Simulation summary

β-phase Si<sub>3</sub>N<sub>4</sub> (0001) surface with areal densities of 6.0 NH<sub>2</sub>/nm² and 6.0 NH/nm², band of the rock of NH2 bonded to Mo (one mode per cell) at the reacting site after the step N-MoCl4* + NH3 → N-MoCl3(NH2)* + HCl (earlier: MoCl5 binds at N-H and loses Cl as HCl; one surface proton had also moved), A<sub>cell</sub> = 1.5 nm² by DFT-PBEsol (remark: not checked against measurements; the product may have lower forms) → infrared intensity per cell for polarization perpendicular to the surface 0.4 km/mol
amorphous SiO<sub>2</sub> with a surface OH density of 4.1 nm⁻², band of the Si-O stretch of OH bonded to Si (mixed with the motion of the slab's own bonds; the lower in wavenumber of 2 such; 4 modes per cell) at the reacting site before the step O-H* + Si(nPr)(OMe)3 → O-Si(OMe)3* + C3H8, A<sub>cell</sub> = 1.5 nm² by DFT-PBEsol (remark: not checked against measurements; one small patch, and a learned potential made the glass) → infrared intensity per cell for polarization perpendicular to the surface 230 km/mol
otherwise H-saturated Si(110) surface, band of the antisymmetric C-H stretch of CH3 bonded to Si (2 modes per cell) at the reacting site after the step SiH3CH3(g) → SiH3* + CH3* (at two bonded surface atoms (bare Si and bare Si)), A<sub>cell</sub> = 1.3 nm² by r2SCAN+rVV10 (remark: not checked against measurements; the product may have lower forms) → infrared intensity per cell for polarization perpendicular to the surface 0.1 km/mol